{"formula": "gas-phase ion-pair formation e⁻ + GaH2(NMe3) → GaH2⁻ + NMe3⁺ + e⁻", "xc": "r²SCAN-D4//ωB97X-D3(BJ)", "remark": "not checked against measurements", "thermochemical threshold at 0 K [eV]": 7.34}
{"formula": "electron-induced ion-pair dissociation of gaseous N2H4 into NH2⁺ and NH2⁻", "case": "parent molecule: hydrazine", "xc": "CCSD(T)//ωB97X-D3(BJ)", "remark": "not checked against measurements", "thermochemical threshold at 0 K [eV]": 13.09}
{"formula": "gas-phase ion-pair formation e⁻ + SeCl(SMe) → Se(SMe)⁺ + Cl⁻ + e⁻", "xc": "B2GP-PLYP-D3(BJ)//ωB97X-D3(BJ)", "remark": "not checked against measurements", "thermochemical threshold at 0 K [eV]": 7.23}
{"formula": "reaction W(CO)2(PH3)(g) + e⁻ → W(CO)(PH3)⁻(g) + CO(g)", "xc": "r²SCAN-D4//ωB97X-D3(BJ)", "remark": "not checked against measurements", "thermochemical threshold at 0 K [eV]": 1.79}
{"formula": "reaction HC3N(g) + e⁻ → NCC⁻(g) + CH(g)", "case": "parent molecule: cyanoacetylene", "xc": "CCSD(T)//ωB97X-D3(BJ)", "remark": "not checked against measurements", "thermochemical threshold at 0 K [eV]": 6.43}
{"formula": "gas-phase CO⁺ formation via e⁻ + Mo(CO)2(PH3) → Mo(CO)(PH3) + CO⁺ + 2e⁻", "xc": "B2GP-PLYP-D3(BJ)//ωB97X-D3(BJ)", "remark": "not checked against measurements; a ground state's spin is unsure", "thermochemical threshold at 0 K [eV]": 16.86}
{"formula": "the gas-phase ion-pair formation e⁻ + MoClBr3 → MoClBr2⁺ + Br⁻ + e⁻", "xc": "r²SCAN-D4//ωB97X-D3(BJ)", "remark": "not checked against measurements", "thermochemical threshold at 0 K [eV]": 8.32}
{"formula": "gas-phase dissociative electron attachment e⁻ + SiEt(OMe) → Si(OMe)⁻ + C2H5", "xc": "ωB97M-V//ωB97X-D3(BJ)", "remark": "not checked against measurements", "thermochemical threshold at 0 K [eV]": 2.65}